First-principles data

At the r2SCAN shifted to the HSE06 gap level, Y2CrS4 (space group Pca21, orthorhombic) shows a refractive index na at 589 nm of 3.72, a b-axis refractive index at 589 nm of 2.56 and a nc(589 nm) of 2.82. According to r2SCAN+rVV10, ZrTe2 (space group P63mc, hexagonal) has a C11 of 71.7 GPa, a C12 of 15.7 GPa, a C13 of 10.1 GPa, a C33 of 34.4 GPa and a C44 of 7.8 GPa.